Computed values

1. Al2B3N4Sb [Cm, monoclinic], lattice parameters set to Al2B3N4As values: LDA (remark: doubtful) electronic DOS in a window of about ±0.2 eV centered on the Fermi energy 0.085 states/eV per atom
2. Ta3Nb3C2N4 [Cm, monoclinic], under 5 GPa: PBEsol cell volume per atom 10 Å³ per atom
3. elemental antimony [Im-3m, cubic]: LDA (remark: doubtful: it includes the strain energy of another functional's geometry) energy relative to the R-3m phase 183.8 meV atom⁻¹
4. CdMnAsCl [R3m, rhombohedral], under biaxial strain of -1% in the (10-10) plane: PET-OMat-S (machine-learned potential) (remark: not the ground state) cell volume per atom 28 Å³ per atom
5. In2GaAlO6 [P-6m2], at 6 GPa: PBE lowest optical-branch frequency at the BZ center (negative for an imaginary mode) 87.82 1/cm
6. GaInAsSb [P3m1]: LDA cell volume per atom 28 Å³ per atom
7. Ga3V3N8 [P-6, hexagonal], +2% (0001) biaxial strain, out-of-plane dimension fixed: PBEsol (remark: doubtful: the gap is so narrow that the bands may be crossed or inverted) calculated E_gap 0.0 eV
8. h-ScN [P63/mmc], -2% uniaxial strain along [0001]: PBEsol strain averaged over the two transverse directions 0.449 %
9. CaF2-type platinum dialuminide: PBE electronic DOS in a window of about ±0.2 eV centered on the Fermi energy 0.398 states/eV per atom, mean Fermi velocity ⟨v_F⟩ 9.858 10⁵ m/s
10. ordered Cd0.75Zn0.25S [Pm, monoclinic], under biaxial strain of -1% in the (001) plane: PBEsol electron effective mass 0.13 m_e
11. La3Y3TaNbS14 [P1, triclinic]: revTPSS (remark: doubtful) electron effective mass 1.40 m_e
12. Au3Sn [Fm-3m, cubic], lattice parameters set to Au3Pb values: TPSS electronic DOS in a window of about ±0.2 eV centered on the Fermi energy 0.198 states/eV per atom, mean Fermi velocity ⟨v_F⟩ 11.65 10⁵ m/s